DFT results

Crystal, Space group, System, Method, Remark, Result
β-Si3N4, P63/m, "P on N's site, on the N site with 3 Si neighbours at a mean 1.73 Å, net spin 1 μB at charge +1 and 0 μB at charge 0, in a metastable form at charge 0", DD-r2SCAN, "one charge is never the lowest (negative U); such barriers missed their lab check, and real ones can be far lower", classical hole capture barrier at charge 0 from the configuration coordinate diagram 1.30 eV; Marcus barrier for hole capture in charge state 0 0.99 eV
orthorhombic RhTaTe4, Pmn21, r2SCAN-optimized geometry with lattice parameters a < b < c, LAK, "without dispersion, so weakly bound layers or chains may lie too far apart; its Fermi surface is small, so slight doping could change this greatly", mean Fermi velocity v_F 2.74 ×10⁵ m/s
gaseous BMe2(PH3)⁺, -, "singlet, cation of: dimethyl(phosphine)boron", ωB97X-D3(BJ), -, center-to-ligand B-C separation 1.542 Å; B–P distance 2.002 Å; θ_C-B-C 131 deg; smallest C–B–P bond angle 114 deg; θ_max(C–B–P) 116 deg
HCl on GaN(0001) with 75% of top Ga sites capped by OH and 25% by H2O, -, "coverage 0.95 per nm², reacted: split into Cl (unbound) and H (on O), 1 Cl-H bond opened", r2SCAN+rVV10, "not checked against measurements; the slab has an unscreened polarization field; the surface is metastable, as it has a lower form; other products may be lower", adsorption energy of the reacted state relative to the gas-phase molecule (negative if exothermic) -0.98 eV